Simulation summary

formula & symmetry & method & result \\
\hline
Ru$_{3}$Zr$_{2}$Hf & No. 123 & r²SCAN & ω$_{p}$ 4.48 eV; v$_{F}$,rms 7.81 ×10⁵ m/s; ρ$_{0}$ × λ 19.6 ×10⁻¹⁶ Ω m²; ω$_{p}$,min 4.36 eV; maximum plasma frequency 4.53 eV; ρλ along the most favorable axis 19.5 ×10⁻¹⁶ Ω m² \\
Cu$_{4}$Hf$_{3}$Ge$_{2}$ & No. 189 & r²SCAN & ω$_{p}$ 2.43 eV; v$_{F}$,rms 3.20 ×10⁵ m/s; ρ$_{0}$ × λ 29.1 ×10⁻¹⁶ Ω m²; ω$_{p}$,min 2.42 eV; maximum plasma frequency 2.44 eV; ρλ along the most favorable axis 28.4 ×10⁻¹⁶ Ω m² \\
CuPt$_{2}$B$_{2}$ & No. 139 & r²SCAN & ω$_{p}$ 5.60 eV; v$_{F}$,rms 8.72 ×10⁵ m/s; ρ$_{0}$ × λ 14.2 ×10⁻¹⁶ Ω m²; ω$_{p}$,min 3.35 eV; maximum plasma frequency 6.43 eV; ρλ along the most favorable axis 10.8 ×10⁻¹⁶ Ω m² \\
Sc$_{5}$Sb$_{2}$As$_{2}$ & No. 64 & r²SCAN & ω$_{p}$ 1.65 eV; v$_{F}$,rms 1.95 ×10⁵ m/s; ρ$_{0}$ × λ 38.2 ×10⁻¹⁶ Ω m²; ω$_{p}$,min 1.53 eV; maximum plasma frequency 1.75 eV; ρλ along the most favorable axis 34.5 ×10⁻¹⁶ Ω m² \\
ScBa$_{3}$Te$_{5}$ & No. 193 & r2SCAN+rVV10 & ω$_{p}$ 2.68 eV; v$_{F}$,rms 7.41 ×10⁵ m/s; ρ$_{0}$ × λ 71.1 ×10⁻¹⁶ Ω m²; ω$_{p}$,min 0.16 eV; maximum plasma frequency 4.63 eV; ρλ along the most favorable axis 24.2 ×10⁻¹⁶ Ω m² \\
BiAu & No. 63 & r²SCAN & ω$_{p}$ 7.59 eV; v$_{F}$,rms 11.3 ×10⁵ m/s; ρ$_{0}$ × λ 10.1 ×10⁻¹⁶ Ω m²; ω$_{p}$,min 6.87 eV; maximum plasma frequency 8.07 eV; ρλ along the most favorable axis 9.17 ×10⁻¹⁶ Ω m² \\
RhGe13Si17P & P1 & r²SCAN & ω$_{p}$ 0.35 eV; v$_{F}$,rms 2.25 ×10⁵ m/s; ω$_{p}$,min 0.17 eV; maximum plasma frequency 0.47 eV; ρλ along the most favorable axis 610 ×10⁻¹⁶ Ω m² \\
Co$_{9}$Fe$_{2}$Y & No. 127 & r²SCAN & ω$_{p}$ 3.98 eV; v$_{F}$,rms 2.88 ×10⁵ m/s; ρ$_{0}$ × λ 14.4 ×10⁻¹⁶ Ω m²; ω$_{p}$,min 3.88 eV; maximum plasma frequency 4.18 eV; ρλ along the most favorable axis 14.0 ×10⁻¹⁶ Ω m² \\